DFT results

According to PBEsol, Ir substituting for Si in HfSiO4 in I41/amd (1 in 8) has a calculated gap between filled and empty levels of 0.462 eV.

At the HISS level, Se on the Cl site in elpasolite cesium sodium yttrium chloride (1 in every 24 substituted) (remark: doubtful: the run may have ended in a false, metastable or unconverged electronic or spin state) shows a calculated widest gap near the Fermi level of 4.510 eV and a calculated gap between filled and empty levels of 0.000 eV.